We ran PBEsol on a nanosheet of IrRhAs₂I₂ (remark: doubtful) and found that its work function φ is 4.59 eV. When Zn5S2SeTe2 (Imm2) is calculated with PBE (remark: doubtful), the hole effective mass (harmonic mean over directions) is 0.250 m₀. When substitutional gold on the cobalt site in Co-Al compound CoAl₆ (I4/mmm, No. 139) (1 in 5) is calculated with PBEsol, the substitution energy E_sub is 0.91 eV. When ordered Sn₀.₂₅Ge₀.₇₅ (P3m1, No. 156) is calculated with LDA, the enthalpy of formation is 0.06 eV atom⁻¹.